First-principles data

Compound; Symmetry; Case; Method; Result
Fr2NbSeCl5; I4mm, No. 107; +3% uniaxial strain along [001], other dimensions held; r2SCAN+SOC; calculated E_g^dir 1.957 eV
HgHfCl6; R-3, No. 148; -; GGA-PBEsol; Debye temperature Θ_D from the average sound velocity 163.6 K
Ti3Ga; Pmmn, No. 59; -; LDA (VWN); calculated bandgap 0.0 eV
SrCaAuSb; F-43m, No. 216; -; BEEF-vdW; formation energy from the elements -0.9 eV/atom
Hf4PtCu; P4/mmm, No. 123; -; GGA-PBEsol; formation energy from the elements -0.4 eV/atom
Cd2Be2S3Se; Amm2; -; GGA-PBEsol; electron effective mass m* 0.21 m₀
HfZrGe2O8; I-4m2, No. 119; +1.6% biaxial strain in the (100) plane, other dimensions held; GGA-PBEsol; "total energy per atom referenced to zero strain 9.750 meV/atom; average in-plane stress (tensile positive) 8.042 GPa"
LaAlSe2; P21; -; HSE; calculated bandgap 0.6 eV
CoFeB2; Amm2; -; GGA-PBEsol; "density of electronic states g(E) within roughly 0.2 eV on either side of the Fermi level 0.686 states/eV per atom; Fermi-surface average of v_F 1.954 10⁵ m/s; spin polarisation in the vicinity of the Fermi level -26.30 %; VRH shear modulus G 143.4 GPa; E_VRH 373.4 GPa; highest spin magnetic moment among all atomic sites 0.788 μ_B"
Ta2AuMg; P4/mmm, No. 123; -; rVV10; formation energy from the elements 0.2 eV/atom
LaPt2Al; R-3m, No. 166; -; GGA-PBEsol; volume per atom 20 Å3/atom
Pb5STe4; R3m; -; GGA-PBEsol; volume per atom 41 Å3/atom